formula, space group, case, method, remark, result, experimental value
SrNiAl2 intermetallic, R3m, -, r²SCAN, -, formation energy -0.38 eV per atom, -
La3Pd intermetallic, Pnma, -, r²SCAN, -, volume 32.3 Å³ per atom, -
Rh3Sn, Pm-3m, "Zn substituting for Sn, 1 in 8", GGA-PBEsol, doubtful, substitution energy 0.87 eV, -
ilmenite NiTiO3, -, -, mBJ, not the ground state, largest spin moment on one atom 1.779 μB, "ordered moment 2.3 μB (for Ni, neutron diffraction)"
barium phosphide BaP3, C2/m, "Sb-on-P substitution (3-fold site), sublattice concentration 1/24", MACE-MPA-0 (machine-learned potential), -, substitution energy 0.70 eV, -
erbium ruthenium silicide ErRu2Si2, I4/mmm, "(100) surface, 8.3 Å thick layer", CHGNet 0.3.0 (machine-learned potential), -, surface energy 1.05 J/m², -
magnesium titanium carbide MgTi2C, R-3m, "neutral vacancy on the Mg sublattice, cell size N_atoms = 28", r²SCAN, "doubtful: the average over energy may be far from the value at the Fermi level itself, and can even change the other way", density of states within about 0.4 eV of the Fermi level 0.517 states/eV per atom, -
BeZnSn2As4, I-4, -, PET-MAD-S 1.6 (machine-learned potential), -, shear modulus (Hill average) 37.49 GPa; Young's modulus (Hill average) 93.25 GPa; elastic constant C11 94.55 GPa; elastic constant C12 42.52 GPa; elastic constant C13 43.97 GPa; elastic constant C33 95.33 GPa, -